Simulation summary

DFT (PBEsol) run on Sn₂CoCu₃Ag₂ (Pm, #6) finished: D(E) averaged from about 0.2 eV below to about 0.2 eV above EF = 0.517 states/eV per atom
DFT (PBEsol) run on Ta₃TiB₄ (Pmm2, #25), -1.2% strain applied along the [001] axis finished: D(E) averaged from about 0.2 eV below to about 0.2 eV above EF = 0.245 states/eV per atom, elastic strain energy = 2.573 meV per atom, σ (uniaxial, tension positive) = -6.378 GPa
OFR2 run on Fe3Al2 (Fdd2), -2.4% biaxial strain in the (010) plane (remark: doubtful: the average over energy may be far from the value at the Fermi level itself, and can even change the other way) finished: D(E) averaged from about 0.2 eV below to about 0.2 eV above EF = 0.617 states/eV per atom
HSE06 hybrid DFT run on Mo₂TaBC (Pmc2₁, #26) finished: D(E) averaged from about 0.2 eV below to about 0.2 eV above EF = 0.405 states/eV per atom
r2SCAN+rVV10 run on Ti3Sb (Cmcm) finished: D(E) averaged from about 0.2 eV below to about 0.2 eV above EF = 1.049 states/eV per atom
r2SCAN+D4 run on InCuOTe (P4/nmm, #129) finished: D(E) averaged from about 0.2 eV below to about 0.2 eV above EF = 0.333 states/eV per atom
HSE06 hybrid DFT run on SnRhTa₄ (I422, #97) finished: D(E) averaged from about 0.2 eV below to about 0.2 eV above EF = 0.660 states/eV per atom, second-order elastic constant C11 = 207.6 GPa, second-order elastic constant C12 = 281.2 GPa, second-order elastic constant C13 = 149.8 GPa, second-order elastic constant C33 = 348.2 GPa, second-order elastic constant C44 = 2.56 GPa
DFT (PBEsol) run on Nb2AlC MAX phase (P63/mmc), +3.6% uniaxial strain along [11-20] finished: D(E) averaged from about 0.2 eV below to about 0.2 eV above EF = 0.411 states/eV per atom, elastic strain energy = 14.38 meV per atom, σ (uniaxial, tension positive) = 8.913 GPa
DFT (PBEsol) run on Au₃Cu₃Ni₂ (P2/m, #10), cell parameters taken from Pt₂Cu₃Au₃ finished: D(E) averaged from about 0.2 eV below to about 0.2 eV above EF = 0.660 states/eV per atom, spin polarisation in the vicinity of the Fermi level = -25.33 %, maximum site-projected spin moment = 0.279 μB
DFT (PBEsol) run on Pd₃AgNb₆ (Amm2, #38) finished: D(E) averaged from about 0.2 eV below to about 0.2 eV above EF = 0.774 states/eV per atom, G_VRH = 62.66 GPa, aggregate Young's modulus Y (VRH) = 169.3 GPa, Poisson's ratio νH in the Hill approximation = 0.351, longitudinal sound velocity vl (polycrystalline) = 5.261 km s⁻¹, polycrystalline shear wave velocity = 2.520 km s⁻¹
r2SCAN meta-GGA run on CuNi₂Zr₃ (Cmmm, #65) finished: D(E) averaged from about 0.2 eV below to about 0.2 eV above EF = 1.038 states/eV per atom
AM05 run on CoIrNb (P6₃/mmc, #194) finished: D(E) averaged from about 0.2 eV below to about 0.2 eV above EF = 0.771 states/eV per atom
LDA+U run on distrontium copper trioxide (Immm, #71), +3% (100) biaxial strain finished: D(E) averaged from about 0.2 eV below to about 0.2 eV above EF = 0.127 states/eV per atom
DFT-LDA run on AlMn₂WB₄ (Pmmm, #47) finished: D(E) averaged from about 0.2 eV below to about 0.2 eV above EF = 0.506 states/eV per atom, spin polarisation in the vicinity of the Fermi level = 31.01 %, maximum site-projected spin moment = 0.876 μB, magnetocrystalline anisotropy energy (positive for an easy axis) = -0.002 meV per atom, uniaxial magnetocrystalline anisotropy constant Ku (positive for easy axis) = -0.035 MJ/m³, μ_orb of the most magnetic element = 0.002 μB
r2SCAN meta-GGA run on Zr₂WHfSi₄ (Pmm2, #25) finished: D(E) averaged from about 0.2 eV below to about 0.2 eV above EF = 0.460 states/eV per atom
HISS run on CoIrFe₄Ge₂ (P4̄m2, #115) finished: D(E) averaged from about 0.2 eV below to about 0.2 eV above EF = 0.325 states/eV per atom, spin polarisation in the vicinity of the Fermi level = -17.85 %, maximum site-projected spin moment = 3.221 μB
r2SCAN meta-GGA run on Mn2Ga2Si (P-3m1), -1% biaxial strain in the (0001) plane finished: D(E) averaged from about 0.2 eV below to about 0.2 eV above EF = 0.435 states/eV per atom, spin polarisation in the vicinity of the Fermi level = -32.41 %, maximum site-projected spin moment = 2.469 μB
vdW-DF-cx run on CrHfF6 (R-3) finished: D(E) averaged from about 0.2 eV below to about 0.2 eV above EF = 0.527 states/eV per atom, spin polarisation in the vicinity of the Fermi level = 100 %, maximum site-projected spin moment = 3.675 μB
DFT (PBEsol) run on Al₃Cu₃Rh (R3m, #160) finished: D(E) averaged from about 0.2 eV below to about 0.2 eV above EF = 0.400 states/eV per atom
r2SCAN meta-GGA run on Ti2NbWC3 (Cm), +2.4% biaxial strain in the (001) plane (remark: doubtful: the average over energy may be far from the value at the Fermi level itself, and can even change the other way) finished: D(E) averaged from about 0.2 eV below to about 0.2 eV above EF = 0.387 states/eV per atom
DFT (PBEsol) run on Sr4CuAg3Zn2 (Cm), -1% biaxial strain in the (001) plane (remark: doubtful) finished: D(E) averaged from about 0.2 eV below to about 0.2 eV above EF = 0.515 states/eV per atom
DFT-LDA run on RuScRb₂O₆ (Fm3̄m, #225), cell parameters taken from K₂ScRuO₆ finished: D(E) averaged from about 0.2 eV below to about 0.2 eV above EF = 0.364 states/eV per atom
rVV10 run on MnTaSe3 (P21/m), at 4 GPa finished: D(E) averaged from about 0.2 eV below to about 0.2 eV above EF = 0.483 states/eV per atom, maximum site-projected spin moment = 2.977 μB
HISS run on carbon ditelluride (Cmce, #64), external pressure of 3 GPa finished: D(E) averaged from about 0.2 eV below to about 0.2 eV above EF = 0.056 states/eV per atom
DFT-LDA run on NiB₄ (R3̄m, #166), +1.6% (0001) biaxial strain finished: D(E) averaged from about 0.2 eV below to about 0.2 eV above EF = 0.180 states/eV per atom, elastic strain energy = 4.785 meV per atom, average in-plane stress (σxx + σyy)/2 (tensile > 0) = 6.805 GPa
DFT-LDA run on PdS (P63/mmc), +2% biaxial strain in the (0001) plane finished: D(E) averaged from about 0.2 eV below to about 0.2 eV above EF = 0.519 states/eV per atom, elastic strain energy = 6.716 meV per atom, average in-plane stress (σxx + σyy)/2 (tensile > 0) = 3.776 GPa
r2SCAN meta-GGA run on La3SnN2 (I4/mmm), on the lattice of La3SnO2 finished: D(E) averaged from about 0.2 eV below to about 0.2 eV above EF = 0.498 states/eV per atom
DFT (PBEsol) run on AlRu₅Nb₂ (Pmmm, #47) finished: D(E) averaged from about 0.2 eV below to about 0.2 eV above EF = 0.874 states/eV per atom
AM05 run on CoFe₃N₄ (P4̄3m, #215), +0.5% (001) biaxial strain finished: D(E) averaged from about 0.2 eV below to about 0.2 eV above EF = 0.554 states/eV per atom
r2SCAN meta-GGA run on Ru2NiGa2 (I4mm) finished: D(E) averaged from about 0.2 eV below to about 0.2 eV above EF = 1.153 states/eV per atom
DFT (PBEsol) run on Al₅Co₄Mn (P4/mmm, #123), +1.5% strain applied along the [100] axis finished: D(E) averaged from about 0.2 eV below to about 0.2 eV above EF = 0.480 states/eV per atom, spin polarisation in the vicinity of the Fermi level = -22.95 %, maximum site-projected spin moment = 1.929 μB, elastic strain energy = 1.805 meV per atom, σ (uniaxial, tension positive) = 3.107 GPa
optPBE-vdW run on Cr3Si-type PtMo₃ (remark: doubtful) finished: D(E) averaged from about 0.2 eV below to about 0.2 eV above EF = 0.945 states/eV per atom